Computed values

Sc2Pd2Ag (P4/mbm, #127) / r2SCAN / interband contribution to ε2 at 0.5 eV: 79 / interband contribution to ε2 at 0.75 eV: 44 / interband contribution to ε2 at 1 eV: 31 / interband contribution to ε2 at 1.25 eV: 18 / interband contribution to ε2 at 1.5 eV: 18 / interband contribution to ε2 at 2 eV: 12